Simulation summary

Compound  Symmetry  Case  Functional  Remark  E$_{f}$ [eV]
In5Ga3As4Sb4  P1  neutral Sb vacancy (site 4 of 4), 32-atom cell, from the pure elements  HSE  doubtful: it includes the strain energy of another functional's geometry  2.36
InZr4SiC2  P-6m2, #187  neutral In vacancy defect (Vac_In), pure-element reservoirs, 32-atom supercell  HSE  doubtful: it includes the strain energy of another functional's geometry  3.00
InGa2Al2N5  Imm2  neutral Ga vacancy, 30-atom cell, from the pure elements  r²SCAN  -  7.34
Au$_{3}$Ag$_{7}$Zn  P3  neutral Zn$_{Ag}$ defect (next to 9 Ag and 3 Au), 33-atom supercell, referenced to the pure elements  MACE-MPA-0 (machine-learned potential)  -  -0.27